Simulation summary

crystal; space group; theory; unit cell dimension a [Å]; cell parameter along the b axis [Å]; unit cell dimension c [Å]; density [g/cm³]; average distance from each atom to its closest neighbor [Å]
ordered In0.25Ga0.5Al0.25Sb; Pmm2, #25; PBEsol; 4.396; 4.400; 12.46; 5.291; 2.678